- Zr adatom on W(211): transition-state theory on r2SCAN+rVV10 with PBEsol's prefactor (remark: this method missed its lab check on barriers; the program warned about an electronic state; the slab's magnetism may be an artefact) surface-diffusion hop rate per path, second-lowest-barrier direction, 25 °C 2.6e-35 s⁻¹, surface-diffusion hop rate per path, second-lowest-barrier direction, 100 °C 8.1e-26 s⁻¹, surface-diffusion hop rate per path, second-lowest-barrier direction, 250 °C 5.3e-15 s⁻¹, surface-diffusion hop rate per path, second-lowest-barrier direction, 400 °C 5.3e-09 s⁻¹
- adsorbed Sb monomer on Si(100)-(2×1) with one H at each end of every surface dimer: transition-state theory on HSE06//r2SCAN+rVV10 with r2SCAN+rVV10's prefactor (remark: the same calculation in r2SCAN+rVV10 missed its lab check on barriers) surface-diffusion hop rate per path, second-lowest-barrier direction, 25 °C 3.4e-22 s⁻¹, surface-diffusion hop rate per path, second-lowest-barrier direction, 100 °C 2.4e-15 s⁻¹, surface-diffusion hop rate per path, second-lowest-barrier direction, 250 °C 1.5e-07 s⁻¹, surface-diffusion hop rate per path, second-lowest-barrier direction, 400 °C 0.0032 s⁻¹